Formula	Space group	Case	Theory	Remark	Δρ⊥/ρ0 (orbital, averaged over three axes, Bλ = 100 T·nm) [%]	Δρ⊥/ρ0 (orbital, averaged over three axes, Bλ = 1000 T·nm) [%]	Three-axis-averaged longitudinal orbital magnetoresistance at Bλ = 100 T·nm [%]	Three-axis-averaged longitudinal orbital magnetoresistance at Bλ = 1000 T·nm [%]
zirconium monoarsenide	Fm-3m	geometry optimized at the r²SCAN level	HSE06 + Boltzmann transport with a constant mean free path	not checked against measurements; the lattice has imaginary phonons at 295 K in one or more functionals	0.41	13	0.14	3.1
Heusler ScPd2In	Fm-3m	geometry optimized at the r²SCAN level	PBEsol + Boltzmann transport with a constant mean free path	not checked against measurements; the lattice has imaginary phonons at 295 K in one or more functionals	0.95	29	0.32	8.7
SrCuP	P63/mmc	geometry optimized at the r²SCAN level	r2SCAN + Boltzmann transport with a constant mean free path	not checked against measurements; its Fermi surface is small, so slight doping could change this greatly; it has a gap, or nearly one, in some functional, so may be no metal	3.6	220	0.12	1.8
Bi9I2	P21/m	relaxed using the r2SCAN functional, b the shortest axis and c the longest	r2SCAN+SOC + Boltzmann transport with a constant mean free path	not checked against measurements; without dispersion, so weakly bound layers or chains may lie too far apart	3.6	100	2.6	51
TlCu2Te2	I4/mmm	r2SCAN structure	r2SCAN+SOC + Boltzmann transport with a constant mean free path	not checked against measurements	0.97	42	0.65	22
MgPt5P	P4/mmm	geometry optimized at the r²SCAN level	LAK + Boltzmann transport with a constant mean free path	not checked against measurements	1.4	30	0.40	12
Hf5Sn3	P63/mcm	geometry optimized at the r²SCAN level	r2SCAN + Boltzmann transport with a constant mean free path	not checked against measurements	2.5	48	1.0	16
La3Cu4P4O2	I4/mmm	geometry optimized at the r²SCAN level	r2SCAN + Boltzmann transport with a constant mean free path	not checked against measurements	1.2	46	0.38	6.7